Simulation summary

r2SCAN run on In₆Sb₃Te₂Se in C2/m finished: mean bond length between the In site and its 6 nearest neighbours = 3.044 Å
LAK run on MgGe₂S₂Se in Immm (remark: doubtful) finished: hole effective mass (harmonic mean over directions) = 0.161 m₀
PET-OMat-S+D3(BJ) (machine-learned potential) run on ordered InSbTe₀.₅S₁.₅Se in Pm finished: volume per atom = 27 Å^3/atom
HISS run on ZnCuPdLa in R3m, biaxially strained by -3.6% in the (11-20) plane finished: electronic density of states near the Fermi level (within about 0.2 eV) = 0.439 states/eV per atom, average Fermi velocity = 6.350 10⁵ m/s, mean in-plane stress σ∥ (positive = tensile) = -5.179 GPa
LDA run on InAl3As4 in I-42m, on the lattice of InAl3P4 finished: calculated smallest direct gap = 1.473 eV
PBEsol run on ordered Hf₁.₅Zr₀.₅N₂Se in Cm finished: ΔHf = -1.7 eV per atom
optB88-vdW run on ordered Hf₀.₅Zr₀.₅GeAs in P4mm finished: lowest zone-center optical phonon frequency (negative if imaginary) = 81.88 1/cm
BLYP run on ordered Hf₀.₅Ti₀.₅Cu₂Al in P-6m2 (remark: doubtful: it includes the strain energy of another functional's geometry) finished: ΔHf = -0.3 eV per atom
GFN1-xTB (tight binding) run on wurtzite InN, uniaxial [1-100] strain of +1.5% finished: E_strain = 1.020 meV atom⁻¹, stress along the uniaxial loading direction (positive for tension) = 1.258 GPa
HSE06 run on ordered KMg₀.₅Cd₀.₅Sb in P-4m2 finished: calculated E_gap = 1.1 eV
PBEsol+D3(BJ) run on CsBC in P-6m2 finished: electronic density of states near the Fermi level (within about 0.2 eV) = 0.094 states/eV per atom, G_VRH = 87.22 GPa, Young's modulus (Voigt–Reuss–Hill average) = 210.4 GPa, elastic constant C11 = 363.2 GPa, elastic constant C12 = 106.0 GPa, elastic constant C13 = -3.09 GPa
N12 run on NiCrSe₂ in P-31m (remark: not the ground state) finished: lowest zone-center optical phonon frequency (negative if imaginary) = 41.58 1/cm
PBEsol+DMFT run on IrRhZnAl in F-43m, -1.6% biaxial strain in the (110) plane finished: largest local d moment surviving at long times in the paramagnet = 0.000 μ_B, maximum short-time (τ = 0) d-shell moment = 1.096 μ_B, QP mass enhancement = 1.041
HSE06 run on CuRb₃I₂ in Immm, biaxially strained by +0.5% in the (001) plane finished: lowest zone-center optical phonon frequency (negative if imaginary) = 36.85 1/cm
r2SCAN run on Mn2YBiO6 in R3 finished: highest spin magnetic moment among all atomic sites = 3.863 μ_B
optB88-vdW run on CdAu2F8 in C2/m finished: calculated smallest direct gap = 1.406 eV